{"compound": "CH₃C(O)N(a) → CH₃CO(a) + N(a) on the Ni(111) facet", "method": "harmonic transition-state theory on r2SCAN+rVV10//rev-vdW-DF2", "remark": "the same calculation in rev-vdW-DF2 missed its lab check on barriers", "log10 of the forward rate constant in s⁻¹ (200 °C)": 0.3, "log10 of the forward rate constant in s⁻¹ (300 °C)": 2.4, "log10 of the forward rate constant in s⁻¹ (400 °C)": 3.9, "log10 of the backward rate constant in s⁻¹ (300 °C, per site at unit coverages)": 8.0}
{"compound": "the reaction Mo(HF)(NH)F2* → Mo(NH)F2* + HF* on Mo/N-terminated β-Mo2N(001)", "method": "harmonic transition-state theory on rev-vdW-DF2", "remark": "this method missed its lab check on barriers", "log10 of the forward rate constant in s⁻¹ (200 °C)": 9.3, "log10 of the forward rate constant in s⁻¹ (300 °C)": 10.1, "log10 of the forward rate constant in s⁻¹ (400 °C)": 10.6, "log10 of the backward rate constant in s⁻¹ (300 °C, per site at unit coverages)": 5.5}
{"compound": "(CH₃)₃CNH₂(a) → CH₃C(CH₂)(CH₃)NH₂(a) + H(a) on the Ru(0001) facet", "method": "harmonic transition-state theory on RPBE//rev-vdW-DF2", "log10 of the forward rate constant in s⁻¹ (200 °C)": 4.8, "log10 of the forward rate constant in s⁻¹ (300 °C)": 6.2, "log10 of the forward rate constant in s⁻¹ (400 °C)": 7.1, "log10 of the backward rate constant in s⁻¹ (300 °C, per site at unit coverages)": 6.5, "log10 of the reaction probability per collision from the gas (300 °C)": -8.7}
{"compound": "surface reaction CH₂CH(C)O* + O* ⟶ CHCH(C)O* + OH* on the Mo(111) slab", "method": "harmonic transition-state theory on r2SCAN+rVV10//rev-vdW-DF2", "remark": "the same calculation in rev-vdW-DF2 missed its lab check on barriers", "log10 of the forward rate constant in s⁻¹ (200 °C, per site at unit coverages)": -3.6, "log10 of the forward rate constant in s⁻¹ (300 °C, per site at unit coverages)": -0.7, "log10 of the forward rate constant in s⁻¹ (400 °C, per site at unit coverages)": 1.4, "log10 of the backward rate constant in s⁻¹ (300 °C, per site at unit coverages)": 1.2}
{"compound": "the reaction Sc(C2H5)Cl2* → ScCl2* + C2H5* on Al/Sc-terminated Al3Sc(111)", "method": "harmonic transition-state theory on rev-vdW-DF2", "remark": "this method missed its lab check on barriers; a stray imaginary mode, so a lower structure may lie near", "log10 of the forward rate constant in s⁻¹ (200 °C)": 7.4, "log10 of the forward rate constant in s⁻¹ (300 °C)": 8.4, "log10 of the forward rate constant in s⁻¹ (400 °C)": 9.1, "log10 of the backward rate constant in s⁻¹ (300 °C, per site at unit coverages)": 9.7}
{"compound": "SiFI3* → SiI3* + F* on the Si-terminated C54-TiSi2(111) surface", "method": "harmonic transition-state theory on r2SCAN+rVV10//rev-vdW-DF2", "remark": "the same calculation in rev-vdW-DF2 missed its lab check on barriers; the path may rise further; only an estimate, as no saddle converged; further bonds break past the saddle", "log10 of the forward rate constant in s⁻¹ (200 °C)": 8.6, "log10 of the forward rate constant in s⁻¹ (300 °C)": 9.3, "log10 of the forward rate constant in s⁻¹ (400 °C)": 9.7, "log10 of the backward rate constant in s⁻¹ (300 °C, per site at unit coverages)": 3.4, "log10 of the reaction probability per collision from the gas (300 °C)": -2.9}
{"compound": "reaction between adsorbed H₂O and one oxygen adatom to yield 2 surface-bound OH species on the Al/Rh-terminated (110) face of RhAl", "method": "harmonic transition-state theory on rev-vdW-DF2", "remark": "this method missed its lab check on barriers", "log10 of the forward rate constant in s⁻¹ (200 °C, per site at unit coverages)": 9.6, "log10 of the forward rate constant in s⁻¹ (300 °C, per site at unit coverages)": 10.0, "log10 of the forward rate constant in s⁻¹ (400 °C, per site at unit coverages)": 10.2, "log10 of the backward rate constant in s⁻¹ (300 °C, per site at unit coverages)": 8.1}
{"compound": "PF₂(a) → PF(a) + F(a) on the Ir(111) facet", "method": "harmonic transition-state theory on rev-vdW-DF2", "remark": "this method missed its lab check on barriers", "log10 of the forward rate constant in s⁻¹ (200 °C)": 2.7, "log10 of the forward rate constant in s⁻¹ (300 °C)": 4.5, "log10 of the forward rate constant in s⁻¹ (400 °C)": 5.8, "log10 of the backward rate constant in s⁻¹ (300 °C, per site at unit coverages)": 9.0}